DFT results

## Ba2SrPbSe4 in P2/m, neutral barium vacancy (site 2 of 2), supercell size: 32 atoms, reference: pure elements
PET-OMat-S (machine-learned potential) results
energy of formation: 5.95 eV

## Mg2HfSnO6 in R3, neutral Hf-on-Sn antisite, 40-atom cell, from the pure elements
DFT-r2SCAN results
energy of formation: -5.66 eV

## Pb6S2Se3Te in P-3m1, neutral S vacancy, 36-atom cell, from the pure elements
DFT-HSE06 results
energy of formation: 2.22 eV

## GeSi4C in Imm2, neutral carbon vacancy, supercell size: 30 atoms, reference: pure elements
MACE-MPA-0 (machine-learned potential) results
energy of formation: 0.45 eV

## Ga5AlN6 in Pmm2, neutral O interstitial, 48-atom cell, from the pure elements
DFT (LDA) results
remark: doubtful: it includes the strain energy of another functional's geometry
energy of formation: 1.19 eV

## Ti2Pt3Pd3 in P63/mmc, neutral palladium on the titanium site (site 1 of 2), supercell size: 48 atoms, reference: pure elements
r2SCAN+SOC results
remark: doubtful: it includes the strain energy of another functional's geometry
energy of formation: 3.31 eV

## Cd2SeTe in Pmm2, neutral cadmium vacancy (site 3 of 6), supercell size: 24 atoms, reference: pure elements
rev-vdW-DF2 results
remark: doubtful: it includes the strain energy of another functional's geometry
energy of formation: 2.32 eV

## Ba3NbTi2O9 in P-3m1, neutral O vacancy (next to 1 Nb and 1 Ti), 30-atom cell, from the pure elements
DFT (LDA) results
remark: doubtful: it includes the strain energy of another functional's geometry
energy of formation: 6.86 eV